Computed values

(100)-oriented orthorhombic CsH2I surface (Pmmn), 10.8 Å thick | r²SCAN+rVV10 | ionization potential 5.46 eV
WMo2S5Te (Cm), sheet, 2 layers | HSE06+D3(BJ) (remark: doubtful) | ionization potential 4.73 eV
Sr2Sc2O5 (C2/m), (010) surface, 8.2 Å film | HISS | ionization potential 5.75 eV
(11-20)-oriented rhombohedral CdK2P2Rb2 surface (R-3m), 8.7 Å thick | HSE06 | ionization potential 3.01 eV
Cu2MoSe4, point defect W(Mo) in a sheet, sublattice concentration 1/4 | PBEsol | ionization potential 5.21 eV
Ga2Te5 (C2/m), sheet, 2 layers | PBEsol+D3(BJ) | ionization potential 4.69 eV
AgBSe2, freestanding sheet | LDA | ionization potential 5.63 eV
Ba5Bi2O2 (C2/m), (010) surface, 5.5 Å film | HSE06 | ionization potential 2.06 eV
(010)-oriented monoclinic Cd2MgO3 surface (Cc), 5.2 Å thick | r²SCAN+rVV10 | ionization potential 5.76 eV
MoSeTe3W, neutral point defect V(Te) (site 1 of 3) in a sheet, periodic cell with 36 atoms | rMS-RPBEl (remark: doubtful) | ionization potential 4.97 eV
(101)-oriented tetragonal Pb2SSe surface (I4_1/amd), 10.7 Å thick | LDA | ionization potential 4.76 eV
(001)-oriented alpha-NaO3V surface, 11.1 Å thick | WC | ionization potential 6.78 eV
(010)-oriented orthorhombic AsGa3NP surface (Imm2), 3.7 Å thick | mBEEF | ionization potential 5.04 eV
(010)-oriented orthorhombic NbO4V surface (Pbcn), 5.7 Å thick | HSE06 | ionization potential 5.89 eV
(10-11)-oriented trigonal CaIr2O6 surface (P-31m), 6.6 Å thick | HSE06 (remark: doubtful) | ionization potential 6.20 eV
ZnPS3 (R-3), sheet, 4 layers | HSE06+D3 | ionization potential 6.75 eV
(010)-oriented monoclinic HgMgTe3Zn surface (Cm), 6.7 Å thick | PBEsol+D3 | ionization potential 5.29 eV
(11-20)-oriented hexagonal CsSe4TlY2 surface (P-6m2), 4.1 Å thick | r2SCAN | ionization potential 5.41 eV
Sb3AsS6, neutral As-on-Sb antisite (3-fold site) in a sheet, 40-atom cell | HSE06 (remark: doubtful) | ionization potential 5.85 eV
(11-20)-oriented trigonal CN2O2Y2 surface (P-3m1), 9.2 Å thick | r²SCAN+rVV10 | ionization potential 4.75 eV
HfIn2O5, (001)-cut slab, around 11 Å in thickness, indices relative to the ordered structure's axes | N12-SX | ionization potential 7.04 eV
monoclinic S3SeW2 (Pc), freestanding sheet, thickness of 2 layers | LDA (remark: doubtful) | ionization potential 4.80 eV
monoclinic AsGeSe (C2/m), freestanding sheet, thickness of 2 layers | rVV10 | ionization potential 4.86 eV
(100)-oriented K2NiF4-type F4K2Zn surface, 10.2 Å thick | PBEsol | ionization potential 5.77 eV